Computed values

crystal & case & method & remark & result \\
\hline
yttrium and tantalum co-doped tetragonal-phase HfO$_{2}$ (P42/nmc), at 6.25% and 6.25% of cation sites, respectively & coherent with the (001) plane of the polar phase at -2% biaxial strain, in its own most stable orientation, one SQS supercell (Hf$_{28}$Y$_{2}$Ta$_{2}$O$_{64}$) & r2SCAN & the same calculation in r2SCAN+rVV10 missed its lab check; the tetragonal cell is distorted, and is tetragonal only on average & one third of the trace of the static dielectric tensor at fixed strain 31.4; total (electronic + ionic) out-of-plane dielectric constant at fixed strain, with the fourfold axis normal to the film 19.1; smallest principal component of the clamped static dielectric tensor 18.9; median principal value of the static relative permittivity tensor, constant strain 31.3; maximum principal value of the clamped static dielectric tensor (constant strain) 44.1 \\
Ruddlesden-Popper phase Sr$_{4}$Ti$_{3}$O$_{10}$ & (001)-oriented film under +0.5% biaxial strain, space group I4/mmm, axes of the ideal Ruddlesden-Popper cell with a ≤ b, single domain, 0 K, constant strain & r2SCAN+rVV10 with PBEsol's Born charges and ε∞ & this method missed its lab check; functionals disagree on whether it's polar & relative permittivity normal to the film between −1 and +1 MV/cm 35.8; change in out-of-plane polarization from 0 to 1 MV/cm 3.08 μC/cm²; stored energy density U (E = 1 MV/cm, out of plane) 1.54 J/cm³ \\
silicon on hafnium's site in a stack of monoclinic HfO$_{2}$(010) sandwiched between TiN(001) electrodes with 7.5 more oxygen atoms per nm² & within the monoclinic HfO$_{2}$ layer, d = 3.4 Å from the electrode's outermost plane, interface 1, 7 O neighbours, 9.4×10¹³ cm^-2 & LAK & one site in one model; the defect moves or rebonds away from this site; includes a wider rearrangement of the stack; not checked against measurements & formation energy at the electrode Fermi level, referenced to Si and hcp Hf 3.56 eV \\
amorphous Al$_{2}$O$_{3}$ between (111)-oriented platinum electrodes & int. 2 & r2SCAN & one small model of the interface; the same calculation in HSE06 failed its lab check & Φ$_{Bn}$ = E$_{C}$(oxide) − E$_{F}$(metal) 2.13 eV \\
β-Si$_{3}$N$_{4}$(0001) surface terminated with 6.0 NH$_{2}$ and 6.0 NH per nm² & band of the N-H stretch of hydrogen-bonded NH bonded to two Si (2 modes per cell) at the reacting site after the step N-H* + SiMe2(NMe2)2 → N-SiMe(NMe2)2* + CH4, A$_{cell}$ = 1.5 nm² & rev-vdW-DF2 & such values missed their lab check in r2SCAN+rVV10; the product may have lower forms & mean harmonic wavenumber weighted by IR intensity 3202 cm^-1 \\
decomposition of surface-bound MoO$_{2}$Br$_{2}$ to surface-bound MoO$_{2}$Br and Br on Mo(110) with 23.2 coadsorbed B atoms per nm² & lateral cell area: 1.12 nm² & rev-vdW-DF2 & this method missed its lab check on clean surfaces' barriers & transition-state energy relative to the adsorbed reactant 0.23 eV; E$_{TS}$ relative to the gas-phase reactant -0.29 eV \\
gas-phase reaction AlH2(SiH3) → AlH + SiH4 & - & CCSD(T)//PBE0-D3(BJ) & not checked against measurements & ΔH_298K for the reaction 107.3 kJ/mol \\
a-InGaZnO (In:Ga:Zn = 5:1:6) & O atom (neighbours Zn at 2.00 Å (which has 4 O), In at 2.08 Å (5 O), Zn at 2.10 Å (4 O), In at 2.13 Å (6 O); 3.52 Å from the defect) at interstitial H (charge -1; as H on metal; nearest metals Zn at 1.7 Å, In at 2.0 Å, In at 2.6 Å, Zn at 3.0 Å and Ga at 3.1 Å) & LAK on r2SCAN geometries & such values missed their lab check; a learned potential made the glass; usually not the lowest form at this charge & ¹⁷O quadrupole coupling C_Q (eQV_zz/h) 3.08 MHz; η$_{Q}$ 0.46 \\